Computed values

crystal, space group, system, theory, remark, result
ScZr2Au3Al3, Amm2, on the lattice of ScZr2Cu3Al3, HSE06, -, computed energy gap 0.0 eV
C4 Ge3 Si5 Sn2, No. 160, -, TM, doubtful: it includes the strain energy of another functional's geometry, ΔH_f 0.3 eV atom⁻¹